Calculations on MgPd6Sb2 (magnesium palladium antimonide) (space group #189) with r²SCAN yield an interband contribution to ε2 at 0.5 eV of 45, an interband contribution to ε2 at 0.75 eV of 49, an interband contribution to ε2 at 1 eV of 31, an interband contribution to ε2 at 1.25 eV of 33, an interband contribution to ε2 at 1.5 eV of 34 and an interband contribution to ε2 at 2 eV of 17.
Calculations on Sr2AgBi2 intermetallic (space group #12) with r2SCAN+rVV10 yield an interband contribution to ε2 at 0.5 eV of 29, an interband contribution to ε2 at 0.75 eV of 20, an interband contribution to ε2 at 1 eV of 17, an interband contribution to ε2 at 1.25 eV of 12, an interband contribution to ε2 at 1.5 eV of 12 and an interband contribution to ε2 at 2 eV of 12.